{"formula": "first transition state in the aqueous cleavage of the Ge-N bond of GeF3-NHGe(OH)3 (a cluster model of the oxidised surface of a nitride of Ge) by H2O2 (keeping its O-O bond)", "case": "3 further explicit waters, etchant at 1 mol/L, associative path; at this point: Ge-O forms", "xc": "ωB97M-V/SMD//B3LYP-D4", "Ge-N Wiberg bond order (bond to the leaving group)": 0.90, "intrinsic atomic orbital charge on the central Ge [e]": 1.91, "intrinsic atomic orbital charge on the leaving N [e]": -1.07}